| Compound | System | Method | Mean bond length from Cr to the ligand's sulfuryl O [Å] | Mean bond length from Cr to hydroxide [Å] | Mean bond length from Cr to water [Å] | Number of hydrogen bonds donated to the outer waters | Number of hydrogen bonds accepted from the outer waters |
|---|---|---|---|---|---|---|---|
| aqueous [Cr(SO4)(OH)(H2O)4] | octahedral, quartet, ligand bound by 1 sulfuryl O; ligand, in any protonation state: sulfate | B3LYP-D4/C-PCM with 12 explicit outer waters | 1.969 | 1.917 | 2.034 | 7 | 8 |